Calculated properties

the 4H polytype of SiC (P6₃mc) with vanadium substituted for 2.78% of its carbon atoms (1.3×10²¹ dopants per cm³) (periodic array of neutral dopants, site beside 4 Si (hexagonal), at the undoped r2SCAN lattice, site symmetry m, no spin-orbit coupling) was studied in HSE06 on r2SCAN geometries (remark: not checked against measurements; another form is close in energy, and other methods may prefer it), where its calculated mean energy of the fourth-lowest majority-spin impurity band in the gap (above the valence band edge) equals 1.51 eV, its calculated bottom of the fourth-lowest majority-spin impurity band in the gap (above the valence band edge) equals 1.43 eV, its calculated top of the fourth-lowest majority-spin impurity band in the gap (above the valence band edge) equals 1.56 eV, its filling of the fourth-lowest majority-spin impurity band in the gap equals 100 %, its share on V of the fourth-lowest majority-spin impurity band in the gap equals 62 % and its share on V's neighbors of the fourth-lowest majority-spin impurity band in the gap equals 11 %.